When a surface O atom (bonded to 3 Hf, and to Sn of the adsorbate; 0.5 Å below the adsorbate-free surface's top heavy atom) beside the adsorbed product of the step Sn(NMe2)4 → Sn(NMe2)3* + NMe2* on pristine (-111) facet of m-HfO2 (adsorbed at an areal density of 0.76/nm²) is calculated with r2SCAN ΔSCF on r2SCAN+rVV10 geometries (remark: its lab check passed, but had no case like this; the product may have lower forms), the O 1s BE (vs. E_vac of the adsorbate-free surface, one-point calibration to experiment) is 535.39 eV, the O 1s relative binding energy (substrate line set to zero) is -0.09 eV, the O 1s core-level shift excluding final-state screening, relative to the same line of the substrate is 0.06 eV and the O 1s final-state shift vs. the substrate line is -0.15 eV.
We ran LAK on r2SCAN geometries on an In atom (bonded to 5 O at 2.08 to 2.18 Å) in amorphous In-Zn oxide (In:Zn = 1:5) (defect-free, quenched sample 6) (remark: such values missed their lab check, which had only other elements; a learned potential made the glass) and found that its ¹¹⁵In nuclear quadrupole coupling constant (C_Q) is 128 MHz.
We ran HSE06 on the Fe–Ge complex (Fe_Ga–Ge_Ga) in wurtzite GaN (charge 0, spin 2, about C1 symmetry, nucleus: Ga with 4 N at 1.92 to 1.96 Å, 3.15 Å from the atom with the most spin, the higher in isotropic coupling's size of 2 such) and found that its CQ(⁶⁹Ga) is -8.36 MHz, its electric field gradient asymmetry parameter is 0.10, its Voronoi atomic spin population ρ is 0.007 electrons, its s-orbital spin population in the atom's PAW sphere is 0.002 electrons, its l = 1 component of the spin population in the atom's PAW sphere is 0.003 electrons and its d-orbital spin population in the atom's PAW sphere is 0.002 electrons.
We ran rev-vdW-DF2 on SiH2I2 adsorbed on Si-terminated IrSi(011) (axes b < a < c) precovered with 8.3 I per nm² (1.57 nm² cell) (remark: this method missed its lab check on clean surfaces; an adsorbed state may be short-lived; it may split as it lands; it binds differently on the clean surface) and found that its change in adsorption energy relative to the clean surface (positive = weaker binding) is 0.20 eV.
When the etch step (*Si)2(*SiH)SiH + H2O2(g) → (*Si)2SiH(OH) + *SiH(OH) (H2O2 breaking the Si-Si dimer bond; biaxially strained by -2%) on dimerized Si(100)-(2×1) with one terminal Si-H bond per dimer atom (cell area 1.14 nm²) is calculated with rev-vdW-DF2//r2SCAN+rVV10 (remark: not checked against measurements), the ΔE_ads prior to reaction (< 0 when bound) is -0.22 eV and the relative energy of the product (separated reactants = 0) is -4.92 eV.
When gaseous CoCl(tmeda) (name: chloro(tetramethylethylenediamine)cobalt) is calculated with G0W0@ωB97X-D3(BJ)//ωB97X-D3(BJ) (remark: not checked against measurements), the EB of occupied level 19 (numbered from the HOMO, degenerate levels grouped) is 13.0 eV, the EB of occupied level 20 (numbered from the HOMO, degenerate levels grouped) is 13.6 eV, the EB of occupied level 21 (numbered from the HOMO, degenerate levels grouped) is 13.6 eV, the EB of occupied level 22 (numbered from the HOMO, degenerate levels grouped) is 14.1 eV, the EB of occupied level 23 (numbered from the HOMO, degenerate levels grouped) is 14.6 eV and the EB of occupied level 24 (numbered from the HOMO, degenerate levels grouped) is 14.9 eV.
We ran rev-vdW-DF2 on WCl6 adsorbed on the silicon-terminated (112) face of tetragonal WSi2 already covered with 4.8 iodine atoms per square nanometer (supercell area of 1.24 nm²) (remark: the layer rearranges into a higher form than its reference, and a lower one may exist) and found that its longest W–Cl bond in the adsorbed species is 2.33 angstrom.
We ran r2SCAN+rVV10 on rev-vdW-DF2 geometries on an ordered monolayer of the carboxylic acid C13H10O2 (R-COOH → RCOO* + ½ H2, R = biphenyl-4-yl) on (110) face of bare tantalum (remark: not checked against measurements; a small difference, which magnifies errors; at one density or more, a carboxylate has bent over, and binds through its carbon too) and found that its reaction energy ΔEr per molecule inserted into the monolayer (from 3.72 to 4.35 molecules/nm², negative if downhill) is -4.0 eV and its reaction energy ΔEr per molecule inserted into the monolayer (from 4.35 to 5.21 molecules/nm², negative if downhill) is -1.0 eV.
When CH3CH2CH3 on the (100) surface of rhodium is calculated with detailed balance with unit sticking on rev-vdW-DF2 (remark: this method missed its lab check on binding energies), the log10 k_des (s⁻¹) at 200 °C is 10.7, the log10 k_des (s⁻¹) at 300 °C is 11.4 and the log10 k_des (s⁻¹) at 400 °C is 11.8.
We ran r2SCAN+rVV10 on a La-for-Mg substitution in tetragonal ordered Mg0.5Zn0.5Se (space group P-4m2) (ordered phase of the alloy) and found that its Bader charge on La for defect charge state q = +1 is 1.84 e.
We ran HSE06 on r2SCAN geometries on tin interstitial in amorphous La2O3 (q = +3, midgap Fermi level, mean over the most stable site in each supercell) (remark: not checked against measurements; a learned potential made the glass; the glass settled further in some cells; this method may prefer other sites) and found that its E_sol (ref. free Sn atom) is -2.76 eV.
We ran HSE06-D3(BJ)//r2SCAN+rVV10 on the reaction GaMe3 → GaMe2* + Me* (dissociative adsorption) on fully dehydroxylated α-quartz SiO2(0001) surface terminated by siloxane bridges (cell area 1.44 nm²) (remark: another bond may react more easily; may be largely strain; one edge is a state of the slab's back) and found that its calculated E_gap (thin slab, incl. surface states, products adsorbed) is 6.77 eV.
When the gas-phase protolysis Ir(cod)Cp + N2H4 → Ir(NH2NH)(cod) + CpH (cod: 1,5-cyclooctadiene) is calculated with PW6B95-D3(BJ)//ωB97X-D3(BJ) (remark: the same calculation in ωB97M-V missed its lab check on transition metals' reaction enthalpies), the molar reaction enthalpy ΔrH at T = 298 K is 144.8 kJ mol⁻¹.
When gaseous HfC20H40O5 in the saturated vapor over solid Hf2(thd)2(OiPr)6 (molecular crystal, sp. gr. P-1, primitive cell with 1 formula unit, fully ordered model (real crystal disordered)) is calculated with r2SCAN+rVV10//rev-vdW-DF2 (remark: the same calculation in rev-vdW-DF2 missed its lab check on differences between like compounds; melting and decomposition are ignored; a very soft mode may overstate the entropy and pressure), the gas-phase mole fraction at the 1 Torr saturation temperature is 0.39.
When Nb at the (11-21)[1-100] symmetric tilt grain boundary in hcp Ru (substituting for Ru 1.9 Å from the boundary plane, one solute atom per 0.84 nm²) is calculated with r2SCAN (remark: this method missed its lab check), the energy of the segregated solute minus that of the solute on a substitutional site in bulk Ru is -0.22 eV.
We ran optB86b-vdW on r2SCAN geometries on a Sn-for-Al substitution in cubic Rh-Al compound RhAl (space group Pm-3m) (remark: not checked against measurements) and found that its solution energy of Sn relative to bulk Sn and bulk Al is 2.29 eV.
When the reaction H* + H* → H2(g) (recombinative desorption) at two neighbouring top atoms (Ge-H and Sn-H) on Ge(111):H (1.25 nm² supercell) is calculated with r2SCAN+rVV10, the change in activation barrier due to zero-point energy is -0.08 eV and the change in zero-point energy on reaction to the separated products is -0.11 eV.
When the reaction SnH2* → SnH* + H* (decomposition of an adsorbed fragment; the group's H moves to a surface Si atom that is two bonds from its site) bridging the two atoms of one dimer (Si and Si) on otherwise bare Si0.5Ge0.5(001)-2×1 surface, biaxially strained by −2.0% to match the in-plane lattice of Si (2.36 nm² supercell) is calculated with HSE06-D3(BJ)//r2SCAN+rVV10 (remark: r2SCAN+rVV10 missed its lab check on barriers; may be too high, as neighbouring dimers tilt alike at a saddle; may include a dimer's change of tilt; one random arrangement of the alloy), the activation energy is 0.54 eV and the reverse reaction barrier is 1.13 eV.
We ran DD-r2SCAN on a Ga-for-Ti substitution in rutile TiO2 (space group P4_2/mnm) (total magnetic moment 2 μB for q = +1 and 1 μB for q = 0) (remark: depends on the cell's size; from an extrapolated curve; such values missed their lab check) and found that its lattice relaxation energy in charge state +1, starting from the relaxed structure of charge state 0 is 1.11 eV and its SHR in charge state +1, from the geometry of charge state 0 is 32.
When the band of the antisymmetric deformation of CH3 bonded to Si (4 modes per cell) at the reacting site after the step O-H* + O-SiMe2(NMe2)* → (O)2SiMe2* + HNMe2 (earlier: SiMe2(NMe2)2 binds at O-H and loses NMe2 as HNMe2) on amorphous InGaZnO4 with 6.9 OH per nm² (1.2 nm² cell) is calculated with r2SCAN+rVV10 (remark: such values missed their lab check in r2SCAN+rVV10; one small patch, and a learned potential made the glass; the product may have lower forms), the harmonic vibrational frequency (intensity-weighted average) is 1447 1/cm and the harmonic band position after H → D exchange is 1044 1/cm.
We ran r2SCAN on interstitial oxygen in amorphous indium gallium zinc oxide (In:Ga:Zn = 4:1:1) (at a site where it rests at charge 0 as a peroxide ion, with O bonded to Ga at 2.00 Å, In at 2.26 Å, Zn at 2.30 Å, and O bonded to Zn at 1.99 Å, Ga at 2.03 Å, In at 2.28 Å) (remark: a learned potential made the glass; not checked against measurements, and a related check on crystals missed; the RPA puts such levels lower in energy; one site in one model; includes a lasting rearrangement of the glass) and found that its (2-/0) defect level below the bottom of the conduction band is 0.85 eV.
When the reaction Pt(CH3)2(CO)* → Pt(CH3)(CO)* + CH3* on Pt(111) is calculated with rev-vdW-DF2 (remark: this method puts whole depositions too far uphill), the energy change of the surface reaction, each species adsorbed on its own is -0.28 eV.
When the reaction ScCp2Cl* → ScCpCl* + (Cp)* on Sc/Si-terminated ScSi(010) (axes c < a < b) is calculated with harmonic transition-state theory on rev-vdW-DF2 (remark: this method missed its lab check on barriers; DFT didn't follow the whole path), the log₁₀ of the forward rate constant kf (s⁻¹) at 200 °C is 9.8, the log₁₀ of the forward rate constant kf (s⁻¹) at 300 °C is 10.4, the log₁₀ of the forward rate constant kf (s⁻¹) at 400 °C is 10.9, the log10 of the site-normalized backward rate constant in s⁻¹ at unit coverages, 300 °C is 9.4 and the common logarithm of the reaction probability per molecule striking the surface from the gas at 300 °C is 0.0.
When an ordered monolayer of the phosphonic acid C18H39O3P (R-PO(OH)2 → RPO3H* + ½ H2, R = octadecyl) on (111) face of bare iridium (molecular coverage 3.93 nm⁻², 1 per periodic cell) is calculated with optB88-vdW on rev-vdW-DF2 geometries (remark: not checked against measurements; a thicker slab probably binds a little more strongly), the SAM formation energy per molecule vs the unfunctionalized surface and gas-phase precursor (negative if exothermic) is -3.47 eV.